According to r2SCAN meta-GGA, IrRuTiMg (Imm2) has a DOS near EF (about ±0.4 eV) of 0.632 states/eV per atom.
At the DFT (PBEsol) level, Al2Fe7 (P-3m1) shows a B0 of 169 GPa.
At the MEAM (force field) level, Al9Ni2Ti (P-1) shows a Debye temperature ΘD from the average sound velocity of 458.1 K.
According to r2SCAN+rVV10, AlBN2 (Cm) (under 3 GPa) has a d_max from N to its first coordination shell of 1.504 Å and a volumetric strain of -1.329 %.